rhombohedral Mn4CrSe8 (space group R-3m), neutral missing Se atom (3-fold site), 26 atoms per supercell by BEEF-vdW => density of states within about 0.4 eV of the Fermi level 0.593 states/eV per atom, spin polarisation near the Fermi level -16.79 %, net spin moment of the cell 35.28 μB, largest spin moment on one atom 3.999 μB
monoclinic VMo2 (space group C2/m) by r2SCAN => volume 15 Å³/atom
tetragonal HfZrPtAu (space group P4mm) by LDA => density of states within about 0.4 eV of the Fermi level 0.677 states/eV per atom, energy of mixing from HfZrAu2 and HfZrPt2 in the P4mm structure 3.903 meV/atom
monoclinic Sc6Bi3SbTe2 (space group C2) by SOGGA => density of states within about 0.4 eV of the Fermi level 0.490 states/eV per atom